Calculated properties

| Formula | Method | Remark | Δ<sub>r</sub>E for separately adsorbed species [eV] |
|---|---|---|---|
| the reaction CCHCHC* → 2 CHC* on Ru(10-11) | optB88-vdW//rev-vdW-DF2 | not checked against measurements | 0.28 |